Calculated properties

Q: What does HSEsol give for silicon-site iron (Fe$_{Si}$) in low quartz (SiO$_2$) (ground-state configuration in each charge state) (remark: not checked against measurements)?
A: The (0/-) defect level above the top of the valence band is 2.39 eV, the linear pressure coefficient of ε(0/-1) − E$_{VBM}$ is 49 meV/GPa and the pressure coefficient of E$_C$ − ε(0/-1) is 55 meV/GPa.

Task: estimate the HSE06 on r²SCAN geometries result for an O atom (bonded to 2 In and 1 Zn; 3.35 Å from the defect) at interstitial H (charge -1; as H on metal; nearest metals In at 1.9 Å, In at 2.0 Å, In at 3.6 Å, In at 3.7 Å and In at 3.7 Å) in low-density amorphous InGaZnO$_4$ (5.53 g/cm³) (remark: such values missed their lab check; a learned potential made the glass; usually not the lowest form at this charge).
Answer: ¹⁷O quadrupolar coupling constant C_Q 5.65 MHz

Task: estimate the transition-state theory on optB88-vdW//r²SCAN+rVV10 result for the reaction MoO2Cl2 → MoO2Cl* + Cl* at a full inhibitor layer of (dimethylamino)trimethylsilane (bound by SiMe3(NMe2) + H* → SiC3H9* + C2H7N; 2.5 per nm²) on a-HfO$_2$ slab with 6.7 surface OH per nm² (at a gas pressure of 10 Pa, in a 1.19 nm² simulation cell) (remark: not checked against measurements; in the adsorbed product the ligand only bridges to the surface; one patch of a glass that a learned potential made; the product can fall back, so it assumes a further step that takes 1 s; with estimated vibrations).
Answer: log10 of the net turnover frequency in s⁻¹ at 250 °C, neglecting competing reactions -10.5, log10 of the net turnover frequency in s⁻¹ at 400 °C, neglecting competing reactions -11.2 and log10 of the net turnover frequency in s⁻¹ at 550 °C, neglecting competing reactions -11.6

Q: What does r²SCAN give for a Zn atom (bonded to 4 O; 3.81 Å from the defect) at an O vacancy holding two H (charge 0; as two H on metals; the missing O was bonded to 1 Ga and 3 Zn; nearest metals Zn at 2.0 Å, Zn at 2.1 Å, Ga at 2.6 Å, Zn at 2.8 Å and Zn at 3.3 Å) in In-Ga-Zn oxide (amorphous, 1:3:6 metal atomic ratio) (remark: not checked against measurements; a learned potential made the glass; with the core hole its sign may differ)?
A: The initial-state contribution to the Zn 1s binding energy shift from the average over Zn atoms in the defect-free film is 0.33 eV and the Zn 1s BE shift (initial state only, same atom, defective minus pristine) is 0.53 eV.

Task: estimate the rev-vdW-DF2 result for SiH$_4$* on Si-precovered Ru(0001), 11.8 Si nm⁻² (in-plane cell area 1.02 nm²) (remark: an adsorbed state may be short-lived; the layer has a lower arrangement that the search missed).
Answer: net Bader charge of the adsorbate -0.02 e, adsorption-induced work function change -0.13 eV and highest adsorbate normal-mode frequency (harmonic approximation) 2180 1/cm